Computed values

Formula	Space group	Case	Theory	Remark	Valence band maximum below the vacuum level [eV]
SrFe2(P2O7)2	P-1, triclinic	(112) facet, top layer O, then a half-occupied layer of O and O, from the bulk band edges	HSE06 hybrid DFT	-	9.82
SO3 (sulfur trioxide)	P21/c, monoclinic	(100) facet, top layer 2 O, then S, from the bulk band edges	r²SCAN+rVV10	-	9.70
barium zirconium tin oxide Ba3ZrSn2O9	P-3m1, trigonal	(01-11) facet, top layer Ba3O3, then ZrSn2O6, from the bulk band edges	r2SCAN meta-GGA	-	4.05
Cu2Al2SeS3	C2, monoclinic	(110) facet, top layer Cu, then S and Cu, from the bulk band edges	HSE06 hybrid DFT	-	6.05
orthorhombic ytterbium fluoride	-	(001) facet, top layer 2 F, then F, from the bulk band edges	r2SCAN meta-GGA	-	7.69
Sr5Sb3F	I4/mcm	(112) surface, ending in 2 Sr over Sr, from the bulk band edges	HSE06 hybrid DFT	-	2.61
C12H24Br2FeN24O6	P-1, triclinic	(101) facet, top layer N (out of 4 N), then H (out of HN2), C, N (out of HNBr) and H, from the bulk band edges	HSE06 hybrid DFT	-	5.63
sodium praseodymium iridium oxide NaPr2IrO6	P21/c, monoclinic	(001) facet, top layer 0.5 O (out of 2 O), then PrO, PrO, 2 O, NaIr, 2 O, PrO, PrO, 2 O and NaIr, from the bulk band edges	r2SCAN meta-GGA	4f levels left out	4.68
bismuth magnesium niobium oxide Bi6MgNb3O18	P1, triclinic	(001) facet, top layer O, then O and Nb2O, from the bulk band edges	HSE06 hybrid DFT	-	7.14
C9H7NaO7	P-1	(111) surface, ending in H over H (out of HO), NaC2, O (out of HO) and O, from the bulk band edges	HSE06 hybrid DFT	-	6.67
post-perovskite CaPtO3	-	(001) facet, top layer O, then Pt, from the bulk band edges	r2SCAN meta-GGA	-	6.69
ferropseudobrookite (iron dititanate)	-	(001) facet, top layer O, then Ti, from the bulk band edges	r²SCAN+U	-	5.29